Simulation summary

scalar-relativistic LDA predicts that the Cd + Pt system (two neutral atoms in free space) (lowest electronic state found, relative to the separate atoms) (remark: not checked against measurements) has an interatomic potential at 0.4 Å of 8244.4 eV, an interatomic potential at 0.45 Å of 5724.2 eV, an interatomic potential at 0.5 Å of 4099.8 eV, an interatomic potential at 0.6 Å of 2253.2 eV, an interatomic potential at 0.7 Å of 1290.8 eV and an interatomic potential at 0.8 Å of 756.1 eV.

scalar-relativistic CCSD(T) predicts that an isolated pair of neutral S and Ca atoms (lowest electronic state found, relative to the separate atoms) (remark: not checked against measurements) has an interatomic potential at 1.8 Å of 0.760 eV and an interatomic potential at 2 Å of -1.925 eV.